Simulation summary

| formula | case | theory | remark | quadrupole coupling C_Q of ⁶⁷Zn [MHz] |
|---|---|---|---|---|
| non-crystalline InGaZnO4 | Zn atom (bonded to 4 O; 2.46 Å from the defect) at interstitial H (charge -1; as H on metal; nearest metals Zn at 1.7 Å, Zn at 1.8 Å, In at 2.2 Å, Zn at 2.5 Å and In at 3.2 Å) | LAK on r2SCAN geometries | such values missed their lab check; a learned potential made the glass; usually not the lowest form at this charge | -12.5 |